First-principles data

crystal & symmetry & theory & result \\
\hline
Mn2Al3Ga3 & C222 & DFT (r2SCAN) & Ga–neighbour distance averaged over the 12 closest atoms 2.756 Å \\
Bi$_{4}$GaSi$_{3}$Sn$_{4}$ & Cm & DFT (PBEsol) & Ga–neighbour distance averaged over the 12 closest atoms 3.223 Å; Si–neighbour distance averaged over the 12 closest atoms 3.174 Å \\